DFT results

Formula  Symmetry  System  Theory  a-axis length [Å]  Cell length c [Å]  Calculated density [g/cm³]  avg. NN distance r_NN [Å]  Shortest bond length from N to its first coordination sphere [Å]  Longest N–neighbour distance in the first coordination sphere [Å]
WMoN2Br2  P-6m2, hexagonal  under 15 GPa pressure  PBE+D3(BJ)  2.950  10.37  9.935  2.316  2.057  2.308